First-principles data

According to RPBE on rescaled r²SCAN geometries, a free-standing (112) nanofilm (thickness 0.43 nm) of tantalum phosphide (TaP) (space group #109) (4 atomic planes, top and bottom surfaces differ, upper one terminated by Ta) (remark: not checked against measurements) has an E − E_bulk per atom at 0 K of 0.772 eV per atom and a (E − E_bulk)/A at 0 K (A the nominal surface area) of 1.68 J m⁻².
At the DFT (r2SCAN) level, a free-standing (111) nanofilm (thickness 0.78 nm) of Al1 Ir1 (space group #221) (9 atomic planes, top and bottom surfaces terminated by aluminum) (remark: not checked against measurements) shows an E − E_bulk per atom (0 K, μ of excess atoms set to that of metallic Al) of 0.333 eV per atom and a 0 K surface excess energy per nominal area with a metallic Al reservoir for off-stoichiometric atoms of 1.55 J m⁻².
According to DFT (r2SCAN), a freestanding 0.87-nm-diameter nanowire oriented along the [10-10] direction of osmium (Os) (space group #194) (20 atoms in one repeat length) (remark: not checked against measurements; magnetic here, unlike the bulk, perhaps spuriously) has an E − E_bulk per atom at 0 K of 1.651 eV per atom and a (E − E_bulk)/A at 0 K (A the nominal surface area) of 4.09 J m⁻².
At the DFT (r2SCAN) level, a free-standing (110) nanofilm (thickness 4.05 nm) of copper (Cu) (space group #225) (number of atomic layers N = 32) (remark: not checked against measurements) shows an E − E_bulk per atom at 0 K of 0.063 eV per atom and a (E − E_bulk)/A at 0 K (A the nominal surface area) of 1.79 J m⁻².
According to DFT (r2SCAN), a free-standing (100) nanofilm (thickness 2.28 nm) of rhodium (Rh) (space group #225) (number of atomic layers N = 12) (remark: not checked against measurements) has an E − E_bulk per atom at 0 K of 0.197 eV per atom and a (E − E_bulk)/A at 0 K (A the nominal surface area) of 2.61 J m⁻².
According to DFT (r2SCAN), a free-standing 4.95 nm thick (111) film of Al3Sc (space group Pm-3m) (21 atomic layers) (remark: not checked against measurements) has an E − E_bulk per atom at 0 K of 0.058 eV per atom and a (E − E_bulk)/A at 0 K (A the nominal surface area) of 1.35 J m⁻².
At the RPBE on rescaled r²SCAN geometries level, a free-standing (11-20) nanofilm (thickness 1.22 nm) of ruthenium (Ru) (space group #194) (number of atomic layers N = 9) (remark: not checked against measurements) shows an E − E_bulk per atom at 0 K of 0.442 eV per atom and a (E − E_bulk)/A at 0 K (A the nominal surface area) of 3.12 J m⁻².
At the PBEsol on rescaled r²SCAN geometries level, a free-standing (100) nanofilm (thickness 0.4 nm) of aluminum (Al) (space group #225) (number of atomic layers N = 2) (remark: not checked against measurements) shows an E − E_bulk per atom at 0 K of 0.580 eV per atom and a (E − E_bulk)/A at 0 K (A the nominal surface area) of 1.15 J m⁻².
At the RPBE on rescaled r²SCAN geometries level, a freestanding 0.43-nm-diameter nanowire oriented along the [110] direction of tungsten (W) (space group #229) (4 atoms in one repeat length) (remark: not checked against measurements) shows an E − E_bulk per atom at 0 K of 2.964 eV per atom and a (E − E_bulk)/A at 0 K (A the nominal surface area) of 3.11 J m⁻².
According to RPBE on rescaled PBEsol geometries, a free-standing 0.87 nm diameter [2-1-10] nanowire of Co (space group P63/mmc) (14 atoms per repeat) (remark: not checked against measurements) has an E − E_bulk per atom at 0 K of 0.692 eV per atom and a (E − E_bulk)/A at 0 K (A the nominal surface area) of 2.21 J m⁻².
According to PBEsol on rescaled r²SCAN geometries, a free-standing (100) nanofilm (thickness 0.64 nm) of dimolybdenum nitride (Mo2N) (space group #141) (number of atomic layers N = 3) (remark: not checked against measurements) has an E − E_bulk per atom at 0 K of 0.522 eV per atom and a (E − E_bulk)/A at 0 K (A the nominal surface area) of 2.26 J m⁻².
According to RPBE on rescaled r²SCAN geometries, a free-standing 0.81 nm diameter [110] nanowire of ZrN (space group Fm-3m) (14 atoms per repeat, as Zr7N7) (remark: not checked against measurements) has an E − E_bulk per atom at 0 K of 0.776 eV per atom and a (E − E_bulk)/A at 0 K (A the nominal surface area) of 2.07 J m⁻².
At the PBEsol on rescaled r²SCAN geometries level, a freestanding 1.48-nm-diameter nanowire oriented along the [100] direction of copper dialuminide (CuAl2) (space group #140) (72 atoms per unit cell, composition Al48Cu24) (remark: not checked against measurements; partly reconstructed from the ideal cut) shows an E − E_bulk per atom at 0 K of 0.377 eV per atom and a (E − E_bulk)/A at 0 K (A the nominal surface area) of 1.55 J m⁻².
According to RPBE on rescaled r²SCAN geometries, a free-standing (0001) nanofilm (thickness 3.02 nm) of molybdenum phosphide (MoP) (space group #187) (19 atomic planes, top and bottom surfaces terminated by phosphorus) (remark: not checked against measurements) has an energy per atom relative to the bulk crystal at 0 K (excess atoms referenced to black phosphorus) of 0.065 eV per atom and a nominal-area surface energy γ (0 K, excess atoms at the chemical potential of bulk black P) of 1.08 J m⁻².
According to RPBE on rescaled r²SCAN geometries, a free-standing (111) nanofilm (thickness 4.05 nm) of gold (Au) (space group #225) (number of atomic layers N = 17) (remark: not checked against measurements) has an E − E_bulk per atom at 0 K of 0.029 eV per atom and a (E − E_bulk)/A at 0 K (A the nominal surface area) of 0.51 J m⁻².
According to PBEsol on rescaled r²SCAN geometries, a free-standing 0.85 nm thick (001) film of TiSi2 (space group Fddd) (with a the shortest axis and c the longest, 4 atomic layers) (remark: not checked against measurements) has an E − E_bulk per atom at 0 K of 0.440 eV per atom and a (E − E_bulk)/A at 0 K (A the nominal surface area) of 2.16 J m⁻².